First-principles data

Q: What does rev-vdW-DF2 give for N2 on the (111) surface of iridium precovered with 7.8 CO species per nm² (supercell area of 1.03 nm²)?
A: The net charge of the adsorbed species by Bader analysis is -0.16 e, the ΔΦ (after minus before adsorption) is -0.02 eV and the maximum harmonic vibrational wavenumber of the adsorbate is 2146 cm⁻¹.